## β-cristobalite SiO2 (I-42d), +1.2% biaxial strain in the (100) plane
optB88-vdW results
conduction-band effective mass: 0.58 m_0
lab value: SiO2 (amorphous): electron mass 0.5 m_e (film, tunnelling effective mass, thermally grown thin oxide, Fowler-Nordheim tunnelling)

## Al4As4GaSb (I-4m2, #119)
r²SCAN results
hole eff. mass (directional harmonic avg.): 0.236 m_0
Hill shear modulus: 41.92 GPa
Young's modulus E in the Hill approximation: 104.9 GPa
C11: 134.5 GPa
C12: 25.70 GPa

## CeIn3Sc2 (P4/mmm, #123)
PET-OMat-S (machine-learned potential) results
lowest zone-center optical phonon frequency (negative if imaginary): 63.45 cm⁻¹

## Cl8Cu2K2Pd (C2/m, #12)
r²SCAN results
total magnetic moment per atom: 0.15 μB/atom

## Mn3TaZr2 (P4/mmm, #123), -0.8% uniaxial strain along [001]
optPBE-vdW results
total magnetic moment per atom: 0.00 μB/atom

## BiCsH (C2/m, #12)
HSE06 results
calculated Eg^dir: 0.765 eV
hole eff. mass (directional harmonic avg.): 0.394 m_0

## CdMgNSc (R3m, #160)
GAM results
cell volume per atom: 18.3 Å^3/atom

## GaInSSe (R3m, #160), -0.8% biaxial strain in the (0001) plane
r²SCAN+D3(BJ) results
calculated band gap Eg: 1.22 eV

## CdCl4Na2 (C2/m, #12)
r²SCAN results
remark: doubtful
hole eff. mass (directional harmonic avg.): 1.130 m_0

## AlCaCu2 (R-3m, #166)
r²SCAN+D4 results
DOS within ~0.2 eV of EF: 0.406 states/eV per atom
mean carrier speed at the Fermi energy: 7.785 10⁵ m/s

## Fe3CoNi8 (Cmmm), +1.5% biaxial strain in the (001) plane, other dimensions held
PBEsol results
DOS within ~0.4 eV of EF: 0.855 states/eV per atom
electron spin polarization in an energy window around EF: -59.23 %
max. atomic spin moment ms: 2.834 μ_B
E_strained − E_unstrained: 6.584 meV/atom
average of the two in-plane principal stresses (tension taken as positive): 6.798 GPa

## Mg6Zn3HgS2Te8 (Cm), -2% biaxial strain in the (100) plane
PBEsol results
E_strained − E_unstrained: 5.576 meV/atom
average of the two in-plane principal stresses (tension taken as positive): -1.543 GPa